{"compound": "intermediate IM2 in the Si-Ge bond-breaking reaction of HF2⁻(aq) with the SiGe model cluster Si(GeH3)(SiH3)(OH)-GeH3", "system": "3 further explicit waters, etchant at 1 mol/L, associative path; at this point: with the bond broken and a new group on the center", "method": "B3LYP-D4/C-PCM", "Si-Ge distance (bond to the leaving group) [Å]": 3.380, "Si-F distance (new bond) [Å]": 1.667, "angle between the new bond and the bond to the leaving group [degrees]": 175}
{"compound": "third activated complex of the reaction in which an aqueous OH⁻ ion breaks the silicon–germanium bond of the SiGe model compound Si(GeH3)(OH)2-GeH3", "system": "no further explicit waters, etchant at 1 mol/L, associative path; at this point: H transfer", "method": "B3LYP-D4/C-PCM", "Si-Ge distance (bond to the leaving group) [Å]": 4.133, "magnitude of the imaginary frequency [cm-1]": 1390}
{"compound": "the second transition state in the aqueous cleavage of the Si-Ge bond of SiH(GeH3)(OH)-GeH3 (a cluster model of SiGe) by HF2⁻ with NH4⁺", "system": "3 further explicit waters, etchant at 1 mol/L, its parts already together, associative path; at this point: Si-Ge breaks", "method": "B3LYP-D4/C-PCM", "Si-Ge distance (bond to the leaving group) [Å]": 3.146, "magnitude of the imaginary frequency [cm-1]": 74}
{"compound": "intermediate in the aqueous oxidation of the Si-Ge bond of Si(GeH3)(OH)F-GeH3 (a cluster model of SiGe) by peracetic acid", "system": "3 further explicit waters, etchant at 1 mol/L, multistep oxidation; at this point: adduct", "method": "B3LYP-D4/C-PCM", "Si-Ge distance (bond to the leaving group) [Å]": 2.415}